First-principles data

Formula & Space group & Case & Method & Remark & Surface energy σ [J/m2] \\
\hline
ordered In$_{0.25}$Ga$_{0.75}$P$_{0.25}$As$_{0.75}$ & #1 & (010) surface plane, 6.0 Å film & HSE06 & - & 0.7 \\
Sc$_{2}$Ba$_{2}$Sb$_{2}$P & #139 & (100) surface plane, 4.9 Å film & r2SCAN+SOC & doubtful: it includes the strain energy of another functional's geometry & 0.6 \\
Sc2In2GaN5 & C2/m & (100) surface, 4.6 Å film & r²SCAN & - & 2.6 \\
SrI$_{2}$ & #61 & (010) surface plane, 22.7 Å film & HSE06 & - & 0.2 \\
PtAu8Ag6 & R-3 & (0001) surface, 11.6 Å film & r²SCAN & - & 1.0 \\
ordered Cs$_{0.5}$Rb$_{0.5}$InO & #8 & (010) surface plane, 7.1 Å film & optB86b-vdW & doubtful: it includes the strain energy of another functional's geometry & 0.3 \\
Mo$_{2}$W$_{2}$Ta$_{3}$ & #2 & (010) surface plane, 6.0 Å film & PBEsol & doubtful: a label or description may not fit the structure that was computed & 3.7 \\
Ni$_{3}$Nb$_{2}$Si Laves phase & - & (10$\bar{1}$0) surface plane, 12.5 Å film & PET-OMat-S (machine-learned potential) & - & 2.3 \\
Fe$_{5}$C$_{2}$ & #15 & (001) surface plane, 12.2 Å film & HSE06 & doubtful: it includes the strain energy of another functional's geometry & 1.8 \\
Ga$_{4}$CuCo$_{5}$ & #123 & (101) surface plane, 11.1 Å film & HSE06 & doubtful: it includes the strain energy of another functional's geometry & 1.1 \\
SnPbSSe & #8 & (010) surface plane, 4.2 Å film & PBEsol & - & 0.3 \\
ordered Ba$_{0.8}$Sr$_{0.2}$Au & #123 & (110) surface plane, 11.0 Å film & HSE06 & doubtful: it includes the strain energy of another functional's geometry & 0.4 \\